Calculated properties

tetragonal CoPt9Sn2 [P4/mmm], Pt_Sn (q = 0), 24-atom cell, μ_i = μ_i(pure element) | PET-OMat-S (machine-learned potential) (remark: not the ground state) | formation energy 1.40 eV
monoclinic Sn3Sb4 [C2/m] | GGA-PBEsol | lattice constant a 7.499 Å | lattice constant b 4.312 Å | lattice constant c 25.02 Å
monoclinic Mo2VSe5Te [Cm] | rev-vdW-DF2 | volume 21.0 Å³/atom
tetragonal AgCu4Zn5 [P4/mmm], (110) facet, 6.0 Å slab | GGA-PBEsol | density of states within about 0.2 eV of the Fermi level 0.356 states/eV per atom
Sc8As4S3 [C2/m] | r²SCAN+rVV10 | density of states within about 0.4 eV of the Fermi level 0.402 states/eV per atom
orthorhombic In5GaAs4Sb2 [Pmm2] | HSE | computed gap between filled and empty levels 0.070 eV
monoclinic TaSnSe4 [C2/m] | GGA-PBEsol | density of states within about 0.4 eV of the Fermi level 0.343 states/eV per atom
triclinic HfZrTiPdNi3As4 [P1], Va_As (q = 0) (7-fold site), 33-atom cell, μ_i = μ_i(pure element) | HSE (remark: doubtful: it includes the strain energy of another functional's geometry) | formation energy 4.13 eV
monoclinic ordered Zr0.5Ti0.5GeO4 [Cm], Va_Ge (q = 0) (6-fold site), periodic cell with 36 atoms | LDA | net spin moment of the cell 4.002 μB | largest spin moment on one atom 0.822 μB
LaFe [R-3m], (11-20) surface, 5.9 Å film | GGA-PBEsol | surface energy 1.24 J/m2
tetragonal ordered CdS0.2Se0.8 [I-4m2] | HSE | volume 28.3 Å³/atom
orthorhombic ZrTeS4 [Pmn2_1], As_S (site 1 of 4), 1 out of 16 | LDA | computed widest gap near the Fermi level 0.588 eV | computed gap between filled and empty levels 0.000 eV
MgSc4Ag, (101) film, about 13 Å thick, with Zr for the outermost Sc | HSE | density of states within about 0.2 eV of the Fermi level 0.786 states/eV per atom
rhombohedral Mg3CdZn2S6 [R3m], O_S (site 5 of 6), 1 out of 18 | SevenNet-l3i5 (machine-learned potential) | substitution energy -0.94 eV
TiPtSi2 [Pmn21], (010) surface, 16.7 Å film | GGA-PBEsol | density of states within about 0.2 eV of the Fermi level 0.648 states/eV per atom
monoclinic ordered In0.4Al0.6P0.2As0.8 [Cm], (010) facet, 6.1 Å slab | GGA-PBEsol | ionization potential 5.27 eV
PtS2, Fe substituting for Pt in a sheet, 25% Fe | HSEsol (remark: doubtful: the cells may be in different spin or electronic states, so their differences needn't come from the stated change) | computed widest gap near the Fermi level 0.216 eV | computed gap between filled and empty levels 0.000 eV
corundum-type Ga2O3, Pt_Ga, 1 out of 16 | PBEsol+SOC | net spin moment of the cell 0.909 μB | largest spin moment on one atom 0.515 μB | largest orbital moment on one atom, in size 0.143 μB
CdIn2SeTe3 [P1] | GGA-PBEsol | computed widest gap near the Fermi level 0.753 eV | computed gap between filled and empty levels 0.753 eV
TaH2, slab cut parallel to the (111) plane, thickness ≈ 10 Å, N substituted for the outermost H | GGA-PBEsol | density of states within about 0.2 eV of the Fermi level 0.436 states/eV per atom
chalcopyrite ZnSnP2, In_Zn, 25% In-doped | r²SCAN | lattice constant a 5.773 Å | lattice constant c 11.34 Å | mean distance from the doped site to its 4 nearest neighbours 2.553 Å | change in volume per atom 4.514 %
GaAl6N3P4 [R3m], neutral Al vacancy (site 1 of 6), 42-atom cell, from the pure elements | mBEEF (remark: doubtful: it includes the strain energy of another functional's geometry) | formation energy 4.91 eV
monoclinic ordered Zr0.5Ti0.5Se2 [P2/m], Bi_Se (next to 2 Ti and 1 Zr), 12.5% Bi-doped | r²SCAN+D3(BJ) | lattice constant a 6.236 Å | lattice constant b 3.669 Å | lattice constant c 6.330 Å | mean distance from the doped site to its 3 nearest neighbours 2.960 Å | change in volume per atom 1.946 %
rhombohedral Sc5Ti3N8 [R-3m] | GGA-PBEsol | density of states within about 0.4 eV of the Fermi level 0.251 states/eV per atom